Simulation summary

| crystal | system | functional | remark | result |
|---|---|---|---|---|
| amorphous 1:2:1 indium-gallium-zinc oxide | In atom (neighbours O at 2.09, 2.14, 2.17, 2.18, 2.20 and 2.27 Å; nearest metal Zn at 3.03 Å; 4.89 Å from the defect) at an O vacancy (charge +1; the missing O was bonded to 1 In, 1 Ga and 1 Zn; nearest metals In at 1.9 Å, Zn at 2.0 Å, Ga at 2.7 Å, Zn at 3.4 Å and Ga at 3.5 Å) | LAK on r²SCAN geometries | not checked against measurements; a learned potential made the glass; it may ionize in a larger cell; the isotropic part lacks core polarization; this form is never the stable one in HSE06 | A_iso(¹¹⁵In) 82.0 MHz; principal ¹¹⁵In hyperfine coupling constant of least magnitude 79.0 MHz; ¹¹⁵In A-tensor principal value (middle by absolute value) 80.0 MHz; ¹¹⁵In hyperfine coupling tensor principal component (largest in magnitude) 86.0 MHz |
| intermediate in the aqueous oxidation of the Si-Si bond of SiF3-Si(SiH3)3 (a cluster model of silicon) by H2O2 | 3 further explicit waters, etchant at 1 mol/L, multistep oxidation; at this point: adduct | B3LYP-D4/C-PCM | - | length of the Si–Si bond to the leaving group 2.362 Å; d(Si–O) of the new bond 1.802 Å; angle between the newly formed bond and the leaving-group bond 86 ° |
| dried non-crystalline SiO2 with strained, surface-exposed Si and an areal density of 1.4 free OH per nm² | band of the bend of OH bonded to Si (mixed with the Si-O stretch of OH bonded to Si; motion of the slab's own bonds; the higher in wavenumber of 2 such; one mode per cell), supercell cross-section 1.5 nm² | r²SCAN+rVV10 | not checked against measurements; one small patch, and a learned potential made the glass | out-of-plane IR intensity per cell 89 km/mol |
| CH3C on the Si-terminated (10-12) surface of TaSi2 | - | RPBE//rev-vdW-DF2 | the same calculation in rev-vdW-DF2 missed its lab check | formation energy with CH4(g) and H2(g) as reference states 2.03 eV |